Compound	Symmetry	Functional	Result
Zr2Pd2Al	C2/c	DFT (r2SCAN)	resistivity × MFP, worst axis 26.7 ×10⁻¹⁶ Ω m²
Pd8As2S	C2/m	DFT (r2SCAN)	resistivity × MFP, worst axis 23.8 ×10⁻¹⁶ Ω m²
nickel sulphide	P4_2/mnm	DFT (r2SCAN)	resistivity × MFP, worst axis 18.7 ×10⁻¹⁶ Ω m²
SrMgPd5P2	P4/mmm	DFT (r2SCAN)	resistivity × MFP, worst axis 28.4 ×10⁻¹⁶ Ω m²
Hf12In3Bi	P4/mmm	DFT (r2SCAN)	resistivity × MFP, worst axis 26.9 ×10⁻¹⁶ Ω m²
YCu6Ga6	Immm	DFT (r2SCAN)	resistivity × MFP, worst axis 17.0 ×10⁻¹⁶ Ω m²
VMoRh6	P-6m2	DFT (r2SCAN)	resistivity × MFP, worst axis 11.0 ×10⁻¹⁶ Ω m²
LaAuZn2In	I-4m2	DFT (r2SCAN)	resistivity × MFP, worst axis 13.8 ×10⁻¹⁶ Ω m²
Ca4HgCdPb2	R-3m	DFT (r2SCAN)	resistivity × MFP, worst axis 177 ×10⁻¹⁶ Ω m²
Mg3In4	I4/mmm	DFT (r2SCAN)	resistivity × MFP, worst axis 11.7 ×10⁻¹⁶ Ω m²
Y2Pt2Al	Immm	DFT (r2SCAN)	resistivity × MFP, worst axis 35.3 ×10⁻¹⁶ Ω m²
rhombohedral Gd2Fe17	R-3m	DFT (r2SCAN)	resistivity × MFP, worst axis 24.4 ×10⁻¹⁶ Ω m²; spin polarisation of the current 80 %
Y3Rh4In4	Immm	DFT (r2SCAN)	resistivity × MFP, worst axis 29.8 ×10⁻¹⁶ Ω m²
Sr3Ir2Zn3	Cmcm	DFT (r2SCAN)	resistivity × MFP, worst axis 50.6 ×10⁻¹⁶ Ω m²
Pd7AuSe2	I4/mmm	DFT (r2SCAN)	resistivity × MFP, worst axis 14.0 ×10⁻¹⁶ Ω m²
V2Ni9As	P4/mmm	DFT (r2SCAN)	resistivity × MFP, worst axis 35.9 ×10⁻¹⁶ Ω m²; spin polarisation of the current 34 %